| compound | system | functional | remark | lower bound on the imaginary frequency of the transition state [1/cm] |
|---|---|---|---|---|
| clean Si(100) with a buckled-dimer p(2×2) reconstruction | reaction ZrCp(NMe2)3 → Zr(C5H5)(NMe2)2* + NMe2* (dissociative adsorption), 1.18 nm² cell | r2SCAN+rVV10 | crowded by its periodic images; so low a frequency is only rough | 52 |
| SiO2(101) (α-cristobalite, 4.9 single silanols/nm²) | reaction O-SiHMe2* + H2O → O-SiMe2(OH)* + H2 (co-reactant's ligand exchange; following O-H* + SiH2Me2 → O-SiHMe2* + H2; the grafted Si is bonded to one O of the surface), 1.63 nm² cell | r2SCAN+rVV10 | - | 478 |